First-principles data

B1 Li1 S2 (#33)
functional: DFT-r2SCAN
net spin moment: 0.00 Bohr magnetons per atom

KLaCo4As4 (P4/mmm)
functional: DFT-r2SCAN
remark: the magnetic order is undecided
net spin moment: 0.00 Bohr magnetons per atom

Ba2 Pb1 S5 Sn2 (#2)
functional: r2SCAN+rVV10
net spin moment: 0.00 Bohr magnetons per atom

Lu1 Ni2 Si2 (#139)
functional: DFT-PBE
net spin moment: 0.00 Bohr magnetons per atom

Mn3 O6 Sr1 (#146)
functional: DFT-r2SCAN
net spin moment: 0.50 Bohr magnetons per atom

half-Heusler ZrRhBi
functional: r2SCAN+D4
net spin moment: 0.00 Bohr magnetons per atom

O6 Ta1 Ti2 (#12)
functional: r2SCAN+U
net spin moment: 0.00 Bohr magnetons per atom

TaO2Cl2 (P2/c)
functional: r2SCAN+rVV10
net spin moment: 0.00 Bohr magnetons per atom

Cs1 Pt1 Sn4 (#140)
functional: DFT-r2SCAN
net spin moment: 0.00 Bohr magnetons per atom

Ce1 Ni2 P2 (#139)
functional: DFT-r2SCAN
net spin moment: 0.00 Bohr magnetons per atom

Mg2 Pt2 Sn1 (#164)
functional: DFT-PBE
net spin moment: 0.00 Bohr magnetons per atom

Co4 Lu1 Mn1 (#65)
functional: DFT-r2SCAN
net spin moment: 1.63 Bohr magnetons per atom